Computed values

Q: What does ωB97M-V/SMD//B3LYP-D4 give for V–O bond cleavage in VO(OH)$_2$-OVO(OH)$_2$ (a cluster model of V$_2$O$_5$) by HF in aqueous solution (3 added explicit waters, c(etchant) = 1 mol/L, via initial addition of the new group to the metal) (remark: this method missed its lab check; the change with temperature is unreliable; the metal has fewer neighbors than in many solids, so may react far more easily than its film; the metal may hold too few waters; ωB97M-V's barriers on metals are below measured ones; forms with a further bridge, which can be much lower, were left out)?
A: The Gibbs energy of activation at 80 °C taken as the largest increase from the reactants or any preceding minimum is 68.0 kJ mol⁻¹ and the log10(k$_{Eyring}$/s⁻¹) per bond at 80 °C with 1 mol/L etchant is 2.8.

Q: What does ωB97M-V//ωB97X-D3(BJ) give for the gas-phase dissociative electron attachment e⁻ + Sb(iPr)Cl2 → SbCl2 + iPr⁻ (remark: not checked against measurements)?
A: The thermochemical threshold at 0 K is 2.57 eV.

Task: estimate the ωB97X-D3(BJ) result for gaseous GaO(OH)⁺ (doublet, cation of: hydroxooxogallium).
Answer: Hirshfeld charge of the gallium atom 1.11 e, q$_{Hirshfeld}$(terminal O on central Ga) -0.08 e, Hirshfeld charge on the OH ligand -0.03 e, unpaired spin population on gallium from Hirshfeld analysis 0.05, spin population (Hirshfeld) of the terminal oxygen attached to the central gallium 0.95 and sum of Hirshfeld spin populations on O and H of the hydroxo ligand 0.00

Task: estimate the DD-PBE0 on HSE06 geometries result for the Sn$_{\mathrm{Si}}$ defect in quartz (SiO$_2$) [P3$_2$21, trigonal] (charge -1, spin 1/2, about C1 symmetry, nucleus: Si with 4 O at 1.57 to 1.63 Å, 3.37 Å from the atom with the most spin) (remark: a lower, rearranged state exists).
Answer: ∫(ρ↑ − ρ↓) dV over the atom's Voronoi cell 0.003 electrons